| formula | case | theory | remark | average bond length for the stretching mode [angstrom] |
|---|---|---|---|---|
| OH-terminated α-cristobalite SiO2(101) with 4.9 single Si-OH groups per nm² | band of the Hf-O stretch of OH bonded to Hf (the higher in wavenumber of 2 such; one mode per cell) at the reacting site after the step Hf-O-H* + SiCl4 → Hf-O-SiCl3* + HCl (earlier: HfCl4 binds at O-H and loses Cl as HCl, then H2O replaces the grafted group's Cl with OH, releasing HCl (three times)), A_cell = 1.6 nm² | DFT (PBEsol) | the product may have lower forms | 1.981 |
| otherwise H-covered Si(001)-2×1 | band of the Ge-H stretch of GeH bonded to Ge and two Si (one mode per cell) at the reacting site after the step GeH4(g) → GeH3* + H* (at the two atoms of one dimer (bare Ge and bare Ge)), 2.4 nm² cell | DFT (PBEsol) | the product may have lower forms | 1.547 |